Calculated properties

SevenNet-0 (machine-learned potential) predicts that Ni₂GeSi (space group Pmc2₁) has a formation enthalpy of -0.40 eV per atom.

WC predicts that YGaO3 (space group R3c) (remark: doubtful: it includes the strain energy of another functional's geometry) has a formation enthalpy of -2.75 eV per atom.

PBEsol predicts that SnPb₂Si₃Ge₆ (space group P31m) has a formation enthalpy of 0.22 eV per atom.

LDA predicts that ScAl₃N₄ (space group Pm3̄m) has a formation enthalpy of -1.69 eV per atom.